Computed values

formula & case & theory & remark & result \\
\hline
β-Si$_{3}$N$_{4}$(0001) surface with OH and NH densities of 6.0 and 6.0 nm⁻², respectively & reaction Ru(PhEt)(Et-chd) → RuC8H12(H)* + C8H10* (addition of the surface's N-H to its Et-chd ligand and its Ru, with what it took from the surface in brackets, in which further bonds part too; Ru(PhEt)(Et-chd) = (1-ethyl-1,4-cyclohexadiene)(ethylbenzene)ruthenium), 1.50 nm² surface unit cell, gas-phase pressure of 10 Pa & transition-state theory on r2SCAN+rVV10 & this method missed its lab check on sticking probabilities; a by-product's leaving isn't counted; a higher saddle may lie on the way; a lower path may exist; a spin crossing wasn't calculated; other bonds change too; the path runs on past a lower product; the product can fall back, so it assumes a further step that takes 1 s; the slab has a lower form; with estimated vibrations & log10 of the net rate per site in s⁻¹ at 150 °C, ignoring competing reactions -26.9; log10 of the net rate per site in s⁻¹ at 250 °C, ignoring competing reactions -24.8; log10 of the net rate per site in s⁻¹ at 350 °C, ignoring competing reactions -23.3; log10 of the net rate per site in s⁻¹ at 450 °C, ignoring competing reactions -22.2 \\
amorphous SiO2 with 4.1 OH per nm² & reaction OH* + EtOH → OEt* + H2O (EtOH = ethanol), 1.45 nm² cell, gas at 10 Pa & transition-state theory on ωB97M-V//r2SCAN+rVV10 & r2SCAN+rVV10 missed its lab check on sticking probabilities; a higher saddle may lie on the way; one patch of a glass that a learned potential made; the saddle covers only part of the step; the slab has a lower form & log10 of the net rate per site in s⁻¹ at 150 °C, ignoring competing reactions -6.4; log10 of the net rate per site in s⁻¹ at 250 °C, ignoring competing reactions -5.4; log10 of the net rate per site in s⁻¹ at 350 °C, ignoring competing reactions -4.7; log10 of the net rate per site in s⁻¹ at 450 °C, ignoring competing reactions -4.2 \\
TiN(111), with a full layer of O in the places of the next N, and H on one O in three & reaction O-H* + MoCl5 → O-MoCl4* + HCl at a full inhibitor layer of trimethoxy(propyl)silane (bound by Si(nPr)(OMe)3 + H* → SiC5H13O2* + CH4O; 1.8 per nm²), 1.62 nm² cell, gas at 10 Pa & transition-state theory on optB88-vdW//r2SCAN+rVV10 & not checked against measurements; each molecule is taken to wait as the bound ion; from a constrained structure, not a true saddle; the adsorbed precursor is ionized, so this holds only at about one per cell; with estimated vibrations & log10 of the net rate per site in s⁻¹ at 250 °C, ignoring competing reactions 4.0; log10 of the net rate per site in s⁻¹ at 400 °C, ignoring competing reactions 4.1; log10 of the net rate per site in s⁻¹ at 550 °C, ignoring competing reactions 4.0 \\
bare W(110) surface & reaction Hf(NMe2)4 → Hf(NMe2)3* + NMe2* (Hf(NMe2)4 = tetrakis(dimethylamido)hafnium) at a full inhibitor layer of benzaldehyde (bound by benzaldehyde → C7H5O* + ½ H2; 2.0 per nm²), 1.48 nm² surface unit cell, gas-phase pressure of 10 Pa & transition-state theory on optB88-vdW//r2SCAN+rVV10 & not checked against measurements; from a constrained structure, not a true saddle; the inhibitors move aside, over an unknown barrier; with estimated vibrations & log10 of the net rate per site in s⁻¹ at 150 °C, ignoring competing reactions -8.7; log10 of the net rate per site in s⁻¹ at 250 °C, ignoring competing reactions -8.4; log10 of the net rate per site in s⁻¹ at 350 °C, ignoring competing reactions -8.1 \\
OH-terminated amorphous HfO$_{2}$ (6.7 OH nm⁻²) & reaction [C4H9S]* + Hf(OtBu)4 → OtBu* + [C4H9S]Hf(OtBu)3 (Hf(OtBu)4 = tetrakis(tert-butoxo)hafnium) at a full inhibitor layer of butanethiol (bound by BuSH + OH* → C4H9S* + H2O; 3.3 per nm²), less one molecule per cell,, 1.19 nm² surface unit cell, gas-phase pressure of 10 Pa & transition-state theory on HSE06-D3(BJ)//r2SCAN+rVV10 & not checked against measurements; crowded by its periodic images; in the adsorbed product the ligand only bridges to the surface; no saddle was found; one patch of a glass that a learned potential made; the products lie above the transition state; with estimated vibrations & log10 of the net rate per site in s⁻¹ at 150 °C, ignoring competing reactions -14.8; log10 of the net rate per site in s⁻¹ at 250 °C, ignoring competing reactions -11.7; log10 of the net rate per site in s⁻¹ at 350 °C, ignoring competing reactions -9.5 \\
hydroxylated monoclinic ZrO2(-111), with 4.5 bridging OH per nm² & reaction O-H* + MoO2Cl2 → O-MoO2Cl* + HCl at a full inhibitor layer of trimethoxy(propyl)silane (bound by Si(nPr)(OMe)3 + H* → SiC5H13O2* + CH4O; 2.3 per nm²), 1.33 nm² cell, gas at 10 Pa & transition-state theory on r2SCAN+rVV10 & not checked against measurements; no saddle was found; other bonds change too; the products lie above the transition state; with estimated vibrations & log10 of the net rate per site in s⁻¹ at 250 °C, ignoring competing reactions -5.6; log10 of the net rate per site in s⁻¹ at 400 °C, ignoring competing reactions -4.4; log10 of the net rate per site in s⁻¹ at 550 °C, ignoring competing reactions -3.6 \\
bare Ru(0001) surface & reaction Ru(chd)(CO)3 → Ru(chd)(CO)2* + CO* (Ru(chd)(CO)3 = tricarbonyl(1,3-cyclohexadiene)ruthenium) at a full inhibitor layer of pyridine (bound by pyridine → pyridine*; 2.5 per nm²), less one molecule per cell,, 1.57 nm² surface unit cell, gas-phase pressure of 10 Pa & transition-state theory on rev-vdW-DF2//r2SCAN+rVV10 & not checked against measurements; from a constrained structure, not a true saddle; other bonds change too; with estimated vibrations & log10 of the net rate per site in s⁻¹ at 150 °C, ignoring competing reactions 4.2; log10 of the net rate per site in s⁻¹ at 250 °C, ignoring competing reactions 4.1; log10 of the net rate per site in s⁻¹ at 350 °C, ignoring competing reactions 4.1 \\
amorphous Al2O3 with 7.2 F per nm² & reaction HfCl4 → HfCl3* + Cl*, 1.11 nm² cell, gas at 10 Pa & transition-state theory on HSE06-D3(BJ)//r2SCAN+rVV10 & r2SCAN+rVV10 missed its lab check on sticking probabilities; an unconfirmed saddle; includes a rearrangement of the surface; one patch of a glass that a learned potential made; the product can fall back, so it assumes a further step that takes 1 s; the slab has a lower form; with estimated vibrations & log10 of the net rate per site in s⁻¹ at 150 °C, ignoring competing reactions 4.1; log10 of the net rate per site in s⁻¹ at 250 °C, ignoring competing reactions 3.6; log10 of the net rate per site in s⁻¹ at 350 °C, ignoring competing reactions 2.1; log10 of the net rate per site in s⁻¹ at 450 °C, ignoring competing reactions -0.1 \\
OH-terminated amorphous TiO$_{2}$ (4.1 OH nm⁻²) & reaction SiMe3(NMe2) → SiC5H15N(H)* (in which the surface's O-H bond parts, with what it took from the surface in brackets; SiMe3(NMe2) = (dimethylamino)trimethylsilane), 1.46 nm² surface unit cell, gas-phase pressure of 10 Pa & transition-state theory on HSE06-D3(BJ)//r2SCAN+rVV10 & r2SCAN+rVV10 missed its lab check on sticking probabilities; no saddle was found; one patch of a glass that a learned potential made; the product can fall back, so it assumes a further step that takes 1 s & log10 of the net rate per site in s⁻¹ at 150 °C, ignoring competing reactions 4.1; log10 of the net rate per site in s⁻¹ at 250 °C, ignoring competing reactions 0.8; log10 of the net rate per site in s⁻¹ at 350 °C, ignoring competing reactions -1.7; log10 of the net rate per site in s⁻¹ at 450 °C, ignoring competing reactions -3.5 \\
amorphous WO$_{3}$ with 4.1 OH/nm² (model of the native oxide on W) & reaction HfCp(OMe)3 → Hf(C5H5)(OMe)2* + OMe* (HfCp(OMe)3 = (cyclopentadienyl)trimethoxohafnium), 1.46 nm² surface unit cell, gas-phase pressure of 10 Pa & transition-state theory on r2SCAN+rVV10 & this method missed its lab check on sticking probabilities; a lower path may exist; a structure isn't fully relaxed; one patch of a glass that a learned potential made; other bonds change too; the adsorbed molecule has a nearly broken bond; the product can fall back, so it assumes a further step that takes 1 s; with estimated vibrations & log10 of the net rate per site in s⁻¹ at 150 °C, ignoring competing reactions -3.3; log10 of the net rate per site in s⁻¹ at 250 °C, ignoring competing reactions -3.3; log10 of the net rate per site in s⁻¹ at 350 °C, ignoring competing reactions -5.7; log10 of the net rate per site in s⁻¹ at 450 °C, ignoring competing reactions -7.5 \\